When Cs2PuB2O7 [C2/c] is calculated with r2SCAN+U, the average partial charge on cesium by Bader partitioning is 0.90 e, the average partial charge on plutonium by Bader partitioning is 2.79 e, the average partial charge on boron by Bader partitioning is 2.41 e and the average partial charge on oxygen by Bader partitioning is -1.34 e.
When Sr4Pt2Bi5 [P2/m] is calculated with r2SCAN+rVV10, the average partial charge on strontium by Bader partitioning is 1.40 e, the average partial charge on platinum by Bader partitioning is -1.20 e and the average partial charge on bismuth by Bader partitioning is -0.64 e.
When Pr2Fe17C3 [R-3m, No. 166] is calculated with r2SCAN meta-GGA, the average partial charge on praseodymium by Bader partitioning is 1.58 e, the average partial charge on iron by Bader partitioning is 0.06 e and the average partial charge on carbon by Bader partitioning is -1.39 e.
When PdSe2S4Cl2 [P-1] is calculated with r2SCAN+rVV10, the average partial charge on palladium by Bader partitioning is 0.46 e, the average partial charge on selenium by Bader partitioning is 0.36 e, the average partial charge on sulfur by Bader partitioning is -0.05 e and the average partial charge on chlorine by Bader partitioning is -0.50 e.